When the gas-phase dissociative electron attachment e⁻ + ZrCpH2 → ZrCpH⁻ + H is calculated with PBE0-D3(BJ)//ωB97X-D3(BJ) (remark: not checked against measurements; a ground state's spin is unsure), the minimum energy thermochemically required for the reaction at 0 K is 2.20 eV.
We ran RPBE//r2SCAN+rVV10 on the reaction ZnCl* + F* → Zn vacancy + ZnFCl(g) at a top Zn atom (originally bonded to 5 F) on ZnF2 (110) (1.65 nm² slab cell) (remark: not checked against measurements) and found that its etch product desorption energy is 1.29 eV.
When the gas-phase dissociation Ru(MeCp)H → RuH + MeCp is calculated with ωB97M-V//ωB97X-D3(BJ) (remark: not checked against measurements), the bond strength (BDE, 0 K) is 3.72 eV.
When wurtzite-structure AlN with 16.7% of its cation sites occupied by Sc (Al40Sc8N48 SQS (one configuration), (0001) film strained biaxially by -3%, homogeneous +P to -P or reverse switching through the layered hexagonal structure) is calculated with LDA (remark: not checked against measurements), the energy barrier for polarization reversal is 552.5 meV per formula unit and the energy of the switched state relative to the initial state, with the dopant sites unchanged is 1.4 meV per formula unit.
When the gas-phase dissociation CF3C≡CF → CF3 + C2F (parent molecule: tetrafluoropropyne) is calculated with PBE0-D3(BJ)//ωB97X-D3(BJ) (remark: not checked against measurements), the bond strength (BDE, 0 K) is 5.28 eV.
When the reaction O-H* + SiMe3(NMe2) → O-SiMe3* + HNMe2 (first ligand exchange) on OH/H-terminated AlN(10-10), with one OH per surface Al and one H per surface N (in-plane supercell area 0.93 nm²) is calculated with ωB97M-V//r2SCAN+rVV10 (remark: r2SCAN+rVV10 missed its lab check on barriers), the energy barrier measured from the adsorbed state is 0.96 eV, the transition state energy with respect to the isolated reactants is 0.20 eV, the barrier for the back reaction of the adsorbed products is 1.48 eV and the energetic span of the reaction path, desorption included (largest rise from any state to a later one) is 0.96 eV.
We ran PW6B95-D3(BJ)//ωB97X-D3(BJ) on the gas-phase oxidative addition of H2 to Rh(CH2CHCH2)(CO)2 to form RhH2(CH2CHCH2)(CO)2 (remark: the same calculation in ωB97M-V missed its lab check on activation energies) and found that its ΔH_TS (298 K, singlet, step 1 of 2, vs. separated reactants) is 43.9 kJ/mol.
We ran CCSD(T)//PBE0-D3(BJ) on the gas-phase reaction SiH2(CH3)2 → C2H6 + SiH2 (remark: not checked against measurements) and found that its reaction enthalpy at 298 K is 268.5 kJ/mol.